Compound; Symmetry; System; Theory; Remark; Formation energy from the elements [eV per atom]
LiNa2S4Sb; C2; -; DFT (r2SCAN); doubtful: it includes the strain energy of another functional's geometry; -0.91
SrLi2O2; I41/amd; -; SevenNet-0+D3(BJ) (machine-learned potential); -; -2.15
CoCu2In3; P-3m1; -; RPA@PBEsol; doubtful: it includes the strain energy of another functional's geometry; 0.06
Cd2SnSTeSe; Cmcm; -; DFT (PBEsol); -; -0.39
Cs2CuNiCl6; P-3m1; -; PET-OMat-S (machine-learned potential); -; -1.33
CdCu2O4; I41/a; -; DFT (r2SCAN); -; -0.88
Ca2N4SrW; Pmn21; -; DFT (PBEsol); -; -1.11
Al4Ni2Pt; R-3m; -; DFT (PBEsol); -; -0.49
Rh2MnSe6; C2/m; -; optPBE-vdW; doubtful: it includes the strain energy of another functional's geometry; -0.37
BiBr6CdCs; P312; -; DFT (r2SCAN); -; -1.32
Co3Pt2; P-3m1; -; SevenNet-0 (machine-learned potential); -; 0.31
BaCu4Se3; Cmcm; -; optPBE-vdW; doubtful: it includes the strain energy of another functional's geometry; -0.61
BaAgBi; P63/mmc; -; DFT (r2SCAN); -; -0.79
CaLaY2Te4; Imma; Imma order with 46% unlike pairs; hybrid DFT (HSE06); doubtful: it includes the strain energy of another functional's geometry; -1.66
Ga2In; I4/mmm; -; vdW-DF3-opt1; -; 0.04
HgCdSSe; P3m1; -; DFT (r2SCAN); -; -0.47